Calculations on an O atom (bonded to 4 In; 2.98 Å from the defect) at an O vacancy holding one H (charge +1; as H on metal; the missing O was bonded to 2 In and 2 Ga; nearest metals Ga at 1.9 Å, In at 2.1 Å, In at 2.3 Å, Ga at 2.5 Å and Ga at 3.7 Å) in amorphous oxide of In and Ga in the atomic ratio 1:2 with r2SCAN (remark: not checked against measurements; a learned potential made the glass; the structure isn't a minimum in HSE06; without the cell's charged background, about 0.2 eV higher per unit of positive charge; with the core hole its sign may differ) yield an O 1s XPS binding energy shift (initial-state approximation) referenced to the mean of all O sites in the defect-free film of -0.05 eV and an initial-state contribution to the O 1s binding energy shift, referenced to the same atom with no defect present of 0.02 eV.
With transition-state theory on r2SCAN+rVV10, we obtain for the reaction Nb-O + CH3OH → Nb-OCH3 + H-O of one molecule with one Nb-O bond in amorphous Nb2O5 network (for cleavage of one 2.05 Å bond selected for a low transition-state energy, where the attacked Nb has 6 O neighbors and the departing O has 2 Nb neighbors, with an Nb–O–Nb angle of 135°) (remark: not checked against measurements; a learned potential made the glass; the attacked bond doesn't fully break; no tunnelling or back reaction) a log₁₀(k0/s⁻¹) at 25 °C, with the zero-point term absorbed into the prefactor k0 of 14.7, a log₁₀(k0/s⁻¹) at 400 °C, with the zero-point term absorbed into the prefactor k0 of 13.7 and a log₁₀(k0/s⁻¹) at 900 °C, with the zero-point term absorbed into the prefactor k0 of 13.3.
Calculations on Mo(CO)6 on clean hexagonal La2O3(0001) (molecular adsorption, coverage 0.83 nm⁻²) with HSE06-D3//r2SCAN+rVV10 (remark: not checked against measurements; a bond of the surface opens) yield an Ead (negative values indicate attraction to the surface) of -1.36 eV.
With PBEsol on r2SCAN geometries, we obtain for Ag migration by the interstitial mechanism in IrSi in Pnma (axes b < a < c) (remark: not checked against measurements) an activation energy for migration in the [010] direction of 1.34 eV, a 3D migration barrier of 2.11 eV, a formation energy of the highest transition state for Ag migration, referenced to bulk Ag of 4.26 eV, a ΔE (true interstitial − most stable form, on a host atom's site) of 1.02 eV and a migration barrier for purely interstitial diffusion, without occupying a host lattice site of 2.32 eV.
With r2SCAN ΔSCF on HSE06 geometries, we obtain for a Ge atom (bonded to 1 Si at 2.42 Å and 2 Ge at 2.48 to 2.49 Å; 2.0 Å from the defect's centre; 6.1 Å into the Si0.5Ge0.5 from the interface) at a Si vacancy (charge -2; 4.9 Å into the Si0.5Ge0.5 from the interface) in a stack of pseudomorphic Si0.5Ge0.5/Si(001) (remark: atoms' shifts narrowly missed their lab check; one small model of the interface) a ΔEB(Ge 2p) relative to the same atom in the defect-free system of -1.12 eV.
With r2SCAN, we obtain for N1 Nb1 in Fm-3m (uniaxial tension along [111] superimposed on a constant hydrostatic tensile stress of 2 GPa, other stress components relaxed, stress and strain relative to the hydrostatic state) (remark: in r2SCAN the structure is unstable, or nearly so, even before it's strained) a Nb-N bond length (most elongated bond of this type) under a tensile strain of 12.5% of 2.242 angstrom, a Nb-N bond length (most elongated bond of this type) under a tensile strain of 15% of 2.252 angstrom, a Nb-N bond length (most elongated bond of this type) under a tensile strain of 17.5% of 2.265 angstrom, a Nb-N bond length (most elongated bond of this type) under a tensile strain of 20% of 2.279 angstrom, a Nb-N bond length (most elongated bond of this type) under a tensile strain of 22.5% of 2.296 angstrom and a Nb-N bond length (most elongated bond of this type) under a tensile strain of 25% of 2.313 angstrom.
Calculations on interstitial B in luzonite Ga3AlAs4 in P-43m (an ordered alloy) with r2SCAN yield a nearest-neighbour B–Ga distance, charge state +1 of 1.97 angstrom, a nearest-neighbour B–As distance, charge state 0 of 1.92 angstrom and a nearest-neighbour B–As distance, charge state -1 of 1.94 angstrom.
With rev-vdW-DF2, we obtain for the reaction AlH(N(CH3)2)2* → AlH(N(CH3)2)* + N(CH3)2* on Al-terminated Ni2Al3(10-11) (remark: this method missed its lab check) an Ea from the adsorbed reactant of 0.73 eV and a transition-state energy referenced to the vapor-phase reactant of -2.49 eV.